Computed values

* CdPb$_{3}$Se$_{2}$Te$_{2}$ (R3m): PET-MAD-S 1.6 (machine-learned potential) shear modulus (Hill average) 16.54 GPa, Young's modulus (Hill average) 44.08 GPa, elastic constant C11 63.65 GPa, elastic constant C12 36.26 GPa, elastic constant C13 34.03 GPa, elastic constant C33 59.53 GPa
* MgSiAsP (I212121): DFT-PBEsol bulk modulus 68 GPa
* rhombohedral CuLaO$_{3}$: DFT-r2SCAN lowest optical phonon at the zone centre (negative if imaginary) 55.22 cm⁻¹
* AlZr$_{3}$ (Pmm2): DFT-r2SCAN formation energy -0.19 eV/atom
* Au$_{2}$HgS$_{3}$SiTe (Cm), (001) in-plane biaxial strain of +1.5%: DFT-r2SCAN calculated smallest direct gap 0.425 eV
* RhVZr$_{2}$ (P4/mmm), with the lattice vectors of Ta$_{2}$VRh: DFT-HSE06 calculated band gap 0.00 eV
* Se$_{3}$TaTeW (P3m1), +4.5% shear, axes [0001] and [1$\bar{1}$00]: rVV10 density of states within about 0.2 eV of the Fermi level 0.560 states/eV per atom, energy relative to the unstrained cell 1.222 meV/atom, shear stress 0.245 GPa
* CdCsO$_{4}$RbZr (I$\bar{4}$): DFT (LDA) (remark: doubtful: the cell and its end members may not have kept one structure) energy of mixing from Rb2CdZrO4 and Cs2CdZrO4 in the I-4 structure 16.18 meV/atom